crystal; system; method; remark; result
the reaction MoF6* → MoF5* + F* on Mo(321) precovered with 7.2 CO per nm²; 1.11 nm² cell; harmonic transition-state theory on rev-vdW-DF2; "this method missed its lab check on clean surfaces' barriers; the layer rearranges into a higher form than its reference, and a lower one may exist; may be too fast, as any rise to the separated fragments isn't counted"; log10 of the reactive sticking probability at 300 °C, assuming no blocking by the layer 0.0
bare monoclinic HfO2(-111); Cl atom (bonded to 2 Hf of the surface) of reacted PCl3 (split into Cl2P (on Hf and O) and Cl (on Hf)), coverage 0.76 per nm²; PBEsol ΔSCF on r²SCAN+rVV10 geometries; "its lab check passed, but had no case like this; other products may be lower"; BE(Cl 2p3/2) relative to E_vac of the surface prior to adsorption (single-line experimental calibration) 203.58 eV